Simulation summary

At the r²SCAN level, Pd6AlGe in P4/mmm shows an elastic constant (C11) of 216 GPa, an elastic constant (C12) of 164 GPa, an elastic constant (C13) of 160 GPa, an elastic constant (C33) of 217 GPa, an elastic constant (C44) of 76.5 GPa and an elastic constant (C66) of 80.4 GPa. At the r²SCAN level, In3GaSn2 in Cmmm shows a field gradient Vzz (Ga) of 1.54 ×10²¹ V/m², a field gradient's asymmetry (Ga) of 0.50, a quadrupole coupling size (Ga) of 6.36 MHz, a highest NQR line (Ga) of 3.31 MHz, a field gradient Vzz (Sn) of 5.78 ×10²¹ V/m² and a field gradient's asymmetry (Sn) of 0.87. At the r2SCAN+rVV10 level, C6H8Cu2I2N2 in P-1 shows an electron effective mass of 16.00 m_e. At the r²SCAN level, Ba4Cu2Si21 in Ama2 shows a volume of 20.5 Å³/atom. According to r²SCAN, Zn3In2Ga4 in Fmmm has an interband ε2 (3 eV) of 6.2 and an interband ε2 (5 eV) of 1.4. According to HSE06, Gd3Si2O6Cl5 in C2/m has a calculated least direct gap of 6.28 eV. At the r²SCAN level, Nb3VGa2C2 in P3m1 shows a volume of 13.8 Å³/atom. At the r²SCAN level, Ta5Ga3 in I4/mcm shows a permittivity at 633 nm (ε1) of 4.4 and a permittivity at 633 nm (ε2) of 18. According to r2SCAN+rVV10, LaYBiAs in R3m has a resistivity times mean free path along worst axis of 99.9 ×10⁻¹⁶ Ω m². At the r²SCAN level, LaCoZr2N4 in Cmcm shows an electrons per atom (filled shells, La 5d) of 1.5, a band centre from the Fermi level (filled shells, La 5d) of -3.83 eV, an electrons per atom (filled shells, La 4f) of 0.3, a band centre from the Fermi level (filled shells, La 4f) of -2.61 eV, an electrons per atom (filled shells, Co 3d) of 7.4 and a band centre from the Fermi level (filled shells, Co 3d) of -2.99 eV. According to HSE06, Tl3MnPu2Te6 in C2/m has a calculated band gap of 0.00 eV. At the r²SCAN level, La3Zn4Si4 in Immm shows a mean Bader charge (La) of 1.44 e, a mean Bader charge (Zn) of -0.21 e and a mean Bader charge (Si) of -0.87 e.